* gaseous SiHCl2I, name: dichloroiodosilane: ωB97M-V without VV10//ωB97X-D3(BJ) dipole moment 0.72 D
* zinc blende SiGe, manganese at the silicon position (Mn_Si), an ordered alloy, net spin 3 μB at charge 0 and 4 μB at charge -1: DFT-HSE06 (remark: may be a broken-symmetry spin state) mass-weighted displacement ΔQ between the charge states (0/-1) 1.93 amu^½ Å, largest displacement of an atom between the charge states (0/-1) 0.08 Å
* am-Ga₂O₃, Ga atom (bonded to 4 O and 2 H; to 5 O without the defect; 1.65 Å from the defect) at an O vacancy holding two H (charge 0; as two H on metals; the missing O was bonded to 3 Ga; nearest metals Ga at 1.7 Å, Ga at 1.9 Å, Ga at 2.1 Å, Ga at 2.9 Å and Ga at 3.2 Å): DFT-r2SCAN (remark: not checked against measurements; a learned potential made the glass; with the core hole its sign may differ) initial-state Ga 1s binding-energy shift (relative to its element's mean in the defect-free film) 0.38 eV, initial-state Ga 1s binding-energy shift (relative to the same atom without the defect) 0.29 eV
* F-for-O substitution in amorphous In-Ga oxide with 2 In to every 1 Ga, at an O site originally bonded to In at 2.08 Å, In at 2.14 Å, In at 2.15 Å, In at 2.40 Å: DFT-HSE06 (remark: a learned potential made the glass; not checked against measurements; one site in one model) transition level below conduction band (+1/-1) -1.51 eV
* net process consuming one MoBr₄(g) and 4/3 (CH₃)₂NNH₂(g) and producing 4/3 CH₃NCH₂(g), 2/3 N₂(g) and 4 HBr(g) per atom of solid Mo deposited: optB88-vdW//rev-vdW-DF2 (remark: this method missed its lab check, putting depositions too far uphill) electronic reaction energy 1.76 eV, reaction free energy with each gas at 1 bar (200 °C) -1.20 eV, reaction free energy with each gas at 1 bar (300 °C) -1.70 eV, reaction free energy with each gas at 1 bar (400 °C) -2.20 eV
* amorphous phase of InGaZnO₄ (270 K/ps quench), Ga atom (bonded to 4 O; 2.54 Å from the defect) at interstitial H (charge -1; as a hydroxyl; nearest metals Ga at 2.5 Å, Zn at 2.6 Å, Zn at 2.7 Å, In at 2.7 Å and Zn at 2.8 Å): HSE06 on r2SCAN geometries (remark: such values missed their lab check; a learned potential made the glass; it may ionize in a larger cell; metals trap two of the electrons, and in HSE06 such forms are almost never as stable as charge +1; includes a lasting rearrangement of the glass) quadrupole coupling C_Q of ⁷¹Ga 22.8 MHz
* non-crystalline In–Ga–Zn oxide with [In]:[Ga]:[Zn] = 5:1:6, Zn atom (bonded to 4 O; 3.44 Å from the defect) at interstitial H (charge -1; as H on metal; nearest metals In at 1.8 Å, Zn at 2.2 Å, Zn at 2.5 Å, Zn at 3.2 Å and In at 3.3 Å): DFT-r2SCAN (remark: not checked against measurements; a learned potential made the glass; usually not the lowest form at this charge; without the cell's charged background, about 0.2 eV higher per unit of positive charge; with the core hole its sign may differ) initial-state Zn 1s binding-energy shift (relative to its element's mean in the defect-free film) 0.47 eV, initial-state Zn 1s binding-energy shift (relative to the same atom without the defect) 0.25 eV
* regular In–O bond near the a-Al₂O₃/bixbyite In₂O₃(001) interface, 0.3 Å into the amorphous Al2O3 from interface 1, total charge 0, reaction: In-O + H2 → In-H + H-O: r2SCAN + harmonic transition-state theory (remark: one path at one site in one model; the bonds that change differ from those named; only H's modes are counted; no tunnelling; not checked against measurements) kinetic isotope effect on the forward rate, hydrogen over deuterium (at 125 °C) 2.3, kinetic isotope effect on the forward rate, hydrogen over deuterium (at 400 °C) 2.1